Simulation summary

Calculations on Sc4As3S (Cmmm) with r2SCAN yield a V/N of 20 Å³ per atom.
Calculations on AlFeMn2 (F-43m) with PBEsol (remark: doubtful) yield a lowest zone-centre optic mode frequency (negative when imaginary) of 197.9 1/cm.
With r2SCAN, we obtain for InAu2Cu (P4/mmm) a V/N of 17 Å³ per atom.
Calculations on Rb4SSe (R-3m) with PET-OMAD-S+D3(BJ) (machine-learned potential) (remark: without LO-TO splitting) yield a highest phonon wavenumber at q = 0 (without LO–TO splitting) of 172 1/cm.
Calculations on TiHf2N2 (R-3m) (sheared by +2.25% between the [0001] and [1-100] axes) with r2SCAN (remark: without LO-TO splitting) yield a highest phonon wavenumber at q = 0 (without LO–TO splitting) of 518 1/cm.
With PBEsol, we obtain for VTaSc6O2 (Fm-3m) (remark: without LO-TO splitting) a highest phonon wavenumber at q = 0 (without LO–TO splitting) of 424 1/cm.
Calculations on AlGaN2 (Pmc21) (under biaxial strain of -2% in the (001) plane) with MACE-MPA-0 (machine-learned potential) yield a total energy per atom referenced to zero strain of 12.18 meV/atom and an average in-plane normal stress (+ tensile, − compressive) of -9.108 GPa.
Calculations on Au4Ru2Sc3Zr3 (I4/mmm) with MACE-MPA-0 (machine-learned potential) yield an elastic tensor component C44 of 47.74 GPa, a Poisson's ratio νH in the Hill approximation of 0.346, a longitudinal acoustic velocity (polycrystalline average) of 4.151 km/s, a polycrystalline transverse sound velocity of 2.014 km/s and a θD from elastic constants of 252.2 K.
With PBEsol, we obtain for Au5Ti (Cmmm) (at a pressure of 10 GPa) a V/N of 16 Å³ per atom.
Calculations on LaPdGe2Si (I4mm) with HSE06 yield a heat of formation of -0.8 eV per atom.
With BEEF-vdW, we obtain for InMnTi2 (Cmmm) a calculated bandgap of 0.0 eV.
Calculations on ZnCaOTe (P63mc) with evGW0@r2SCAN yield a calculated direct band gap of 2.968 eV.
Calculations on TlYSe2 (P63/mmc) with WC yield a calculated bandgap of 1.2 eV.
With r2SCAN, we obtain for Al2CuNaSe4 (I-4) (remark: doubtful) a hole conductivity effective mass (directional harmonic mean) of 1.007 m₀.
Calculations on CdNa2KH5 (Immm) with r2SCAN (remark: without LO-TO splitting) yield a highest phonon wavenumber at q = 0 (without LO–TO splitting) of 1395 1/cm.
Calculations on FeIrNi (I4mm) with PBEsol yield a net magnetic moment μ of 0.9 μ_B/atom.
With PBEsol, we obtain for InAg3Sr2 (Cm) (using the Ba2Ag3In cell parameters) a bulk resistivity at room temperature of 41 uOhm cm.
With SevenNet-l3i5 (machine-learned potential), we obtain for Pd2K4S5O (Cm) a Voigt–Reuss–Hill shear modulus of 8.74 GPa, a polycrystalline Young's modulus (Hill) of 24.42 GPa, a Γ-point frequency of the computational cell's topmost phonon branch of 386.0 1/cm, an energy of mixing ΔE_mix (reference states: K2PdO3 and K2PdS3, both in space group C2/m) of 43.69 meV/atom, a Poisson's ratio νH in the Hill approximation of 0.398 and a longitudinal acoustic velocity (polycrystalline average) of 3.914 km/s.
With PBEsol, we obtain for AuPd2La (R-3m) a θD from elastic constants of 183.9 K.
Calculations on Al4Pt2Ru (R-3m) (uniaxial strain ε = -2% along [0001]) with r2SCAN+SOC yield a N(E) within ~0.2 eV of EF of 0.269 states/eV per atom.
With PBEsol, we obtain for Ti2BTe (R-3m) a calculated bandgap of 0.0 eV.
Calculations on CdPbAs2 (P-4m2) with vdW-DF2 yield a calculated bandgap of 0.0 eV.
With BEEF-vdW, we obtain for As3Se2 (R-3m) a N(E) within ~0.2 eV of EF of 0.503 states/eV per atom.
Calculations on GaIr3 (Cmmm) with HSE06 yield a heat of formation of -0.3 eV per atom.